Computed values

- monoclinic Na₂UO₂Cl₄ (space group C2/m): r2SCAN+rVV10 density of states effective mass for electrons 40 m₀, effective density of states at the conduction band edge at 300 K 6.4e+21 cm⁻³, ΔE to next CB 0.13 eV, hole mass 8.4 m₀, valence band DOS mass 11 m₀, hole effective density of states (Nv) at 300 K 8.5e+20 cm⁻³
- trigonal CsTlRuBr₆ (space group P312): r2SCAN+rVV10 density of states effective mass for electrons 4.4 m₀, effective density of states at the conduction band edge at 300 K 2.3e+20 cm⁻³, ΔE to next CB 1.28 eV, hole mass 7.8 m₀, valence band DOS mass 15 m₀, hole effective density of states (Nv) at 300 K 1.5e+21 cm⁻³
- In2SbP (space group I-42d): r2SCAN+rVV10 density of states effective mass for electrons 0.041 m₀, effective density of states at the conduction band edge at 300 K 2.1e+17 cm⁻³, ΔE to next CB 1.01 eV, hole mass 0.37 m₀, valence band DOS mass 0.50 m₀, hole effective density of states (Nv) at 300 K 8.8e+18 cm⁻³
- Sb5(PO4)6 (space group P1): r2SCAN meta-GGA density of states effective mass for electrons 6.5 m₀, effective density of states at the conduction band edge at 300 K 4.1e+20 cm⁻³, separation between the lowest conduction band and the next one of the same spin 1.73 eV, ΔE from CBM to opposite-spin CBM 1.76 eV, hole mass 26 m₀, valence band DOS mass 9.6 m₀
- monoclinic Gd₄Se₃S₄ (space group C2/m): r2SCAN+rVV10 density of states effective mass for electrons 1.7 m₀, effective density of states at the conduction band edge at 300 K 5.8e+19 cm⁻³, separation between the lowest conduction band and the next one of the same spin 0.39 eV, hole mass 0.79 m₀, valence band DOS mass 2.1 m₀, hole effective density of states (Nv) at 300 K 7.7e+19 cm⁻³
- trigonal Sc₂CI₂ (space group P3̄m1): r2SCAN+rVV10 density of states effective mass for electrons 2.4 m₀, effective density of states at the conduction band edge at 300 K 9.3e+19 cm⁻³, ΔE to next CB 2.36 eV, hole mass 0.50 m₀, valence band DOS mass 1.1 m₀, hole effective density of states (Nv) at 300 K 2.7e+19 cm⁻³
- triclinic C₂₂H₄₀N₁₄S₄ (space group P1̄): r2SCAN+rVV10 density of states effective mass for electrons 9.7 m₀, effective density of states at the conduction band edge at 300 K 7.6e+20 cm⁻³, ΔE to next CB 0.00 eV, hole mass 9.5 m₀, valence band DOS mass 8.8 m₀, hole effective density of states (Nv) at 300 K 6.5e+20 cm⁻³
- tetragonal Y₂Cu₂O₂TeS (space group P4mm): r2SCAN meta-GGA density of states effective mass for electrons 0.47 m₀, effective density of states at the conduction band edge at 300 K 8.1e+18 cm⁻³, ΔE to next CB 1.04 eV, hole mass 0.62 m₀, valence band DOS mass 4.0 m₀, hole effective density of states (Nv) at 300 K 2e+20 cm⁻³
- Cs3KZn2Cl8 (space group P-3m1): r2SCAN+rVV10 density of states effective mass for electrons 0.42 m₀, effective density of states at the conduction band edge at 300 K 6.9e+18 cm⁻³, ΔE to next CB 1.10 eV, hole mass 8.2 m₀, valence band DOS mass 8.9 m₀, hole effective density of states (Nv) at 300 K 6.7e+20 cm⁻³
- monoclinic CsRbSnSe₂S (space group C2/m): r2SCAN+rVV10 density of states effective mass for electrons 0.47 m₀, effective density of states at the conduction band edge at 300 K 8.1e+18 cm⁻³, ΔE to next CB 0.25 eV, hole mass 2.0 m₀, valence band DOS mass 3.6 m₀, hole effective density of states (Nv) at 300 K 1.7e+20 cm⁻³
- LiInTeS4 (space group Imma): r2SCAN meta-GGA density of states effective mass for electrons 0.53 m₀, effective density of states at the conduction band edge at 300 K 9.7e+18 cm⁻³, ΔE to next CB 0.87 eV, hole mass 0.95 m₀, valence band DOS mass 1.6 m₀, hole effective density of states (Nv) at 300 K 4.9e+19 cm⁻³
- monoclinic Ba₂As₂O₅ (space group P2₁/c): r2SCAN meta-GGA density of states effective mass for electrons 1.3 m₀, effective density of states at the conduction band edge at 300 K 3.9e+19 cm⁻³, ΔE to next CB 0.60 eV, hole mass 4.9 m₀, valence band DOS mass 5.9 m₀, hole effective density of states (Nv) at 300 K 3.6e+20 cm⁻³
- triclinic K₂GeVF₆ (space group P1̄): r2SCAN+U density of states effective mass for electrons 2.0 m₀, effective density of states at the conduction band edge at 300 K 6.9e+19 cm⁻³, separation between the lowest conduction band and the next one of the same spin 0.19 eV, ΔE from CBM to opposite-spin CBM 0.16 eV, hole mass 19 m₀, valence band DOS mass 13 m₀
- monoclinic LiTlFeCl₅ (space group C2/c): r2SCAN+U+rVV10 density of states effective mass for electrons 30 m₀, effective density of states at the conduction band edge at 300 K 4.2e+21 cm⁻³, separation between the lowest conduction band and the next one of the same spin 0.00 eV, hole mass 5.3 m₀, valence band DOS mass 4.3 m₀, hole effective density of states (Nv) at 300 K 2.2e+20 cm⁻³
- hexagonal NaC₃O₃N₃H₃Cl (space group P6₃/mmc): r2SCAN meta-GGA density of states effective mass for electrons 3.9 m₀, effective density of states at the conduction band edge at 300 K 1.9e+20 cm⁻³, ΔE to next CB 0.17 eV, hole mass 3.1 m₀, valence band DOS mass 9.2 m₀, hole effective density of states (Nv) at 300 K 7e+20 cm⁻³
- C14H6Cl2CuN2O8 (space group P-1): r2SCAN+rVV10 density of states effective mass for electrons 19 m₀, effective density of states at the conduction band edge at 300 K 2.1e+21 cm⁻³, separation between the lowest conduction band and the next one of the same spin 0.00 eV, hole mass 4.5 m₀, valence band DOS mass 5.7 m₀, hole effective density of states (Nv) at 300 K 3.4e+20 cm⁻³
- trigonal TlMnSbCl₆ (space group P312): r2SCAN+U+rVV10 density of states effective mass for electrons 2.2 m₀, effective density of states at the conduction band edge at 300 K 8.5e+19 cm⁻³, separation between the lowest conduction band and the next one of the same spin 0.01 eV, hole mass 2.4 m₀, valence band DOS mass 2.2 m₀, hole effective density of states (Nv) at 300 K 8.2e+19 cm⁻³
- rhombohedral Ba₁₄Sn₃As₁₂ (space group R3): r2SCAN+rVV10 density of states effective mass for electrons 7.1 m₀, effective density of states at the conduction band edge at 300 K 4.8e+20 cm⁻³, ΔE to next CB 0.04 eV, hole mass 13 m₀, valence band DOS mass 9.8 m₀, hole effective density of states (Nv) at 300 K 7.7e+20 cm⁻³
- monoclinic AgCuTiTe₃ (space group C2/m): r2SCAN+rVV10 density of states effective mass for electrons 2.1 m₀, effective density of states at the conduction band edge at 300 K 7.9e+19 cm⁻³, ΔE to next CB 0.30 eV, hole mass 0.42 m₀, valence band DOS mass 1.3 m₀, hole effective density of states (Nv) at 300 K 3.6e+19 cm⁻³
- Eu2W3O12 (space group C2/c): r2SCAN meta-GGA density of states effective mass for electrons 18 m₀, effective density of states at the conduction band edge at 300 K 1.9e+21 cm⁻³, separation between the lowest conduction band and the next one of the same spin 0.00 eV, ΔE from CBM to opposite-spin CBM 3.56 eV, hole mass 13 m₀, valence band DOS mass 8.7 m₀
- hexagonal PrTbH₂Cl₄ (space group P6̄m2): r2SCAN+rVV10 density of states effective mass for electrons 5.9 m₀, effective density of states at the conduction band edge at 300 K 3.6e+20 cm⁻³, ΔE to next CB 0.00 eV, hole mass 4.4 m₀, valence band DOS mass 4.5 m₀, hole effective density of states (Nv) at 300 K 2.4e+20 cm⁻³
- orthorhombic Li₂AgCuS₂ (space group Ibam): r2SCAN meta-GGA density of states effective mass for electrons 0.50 m₀, effective density of states at the conduction band edge at 300 K 8.9e+18 cm⁻³, ΔE to next CB 0.43 eV, hole mass 1.0 m₀, valence band DOS mass 1.6 m₀, hole effective density of states (Nv) at 300 K 5.3e+19 cm⁻³
- rhombohedral CeZrV₂O₆ (space group R3): r2SCAN+U density of states effective mass for electrons 34 m₀, effective density of states at the conduction band edge at 300 K 4.9e+21 cm⁻³, separation between the lowest conduction band and the next one of the same spin 0.90 eV, valence band DOS mass 34 m₀, hole effective density of states (Nv) at 300 K 5e+21 cm⁻³, VB1–VB2 splitting in the spin channel of the VBM 0.30 eV
- monoclinic GaAl₂Sb₃ (space group Cc): r2SCAN+rVV10 density of states effective mass for electrons 1.5 m₀, effective density of states at the conduction band edge at 300 K 4.8e+19 cm⁻³, ΔE to next CB 0.00 eV, hole mass 0.37 m₀, valence band DOS mass 1.1 m₀, hole effective density of states (Nv) at 300 K 2.8e+19 cm⁻³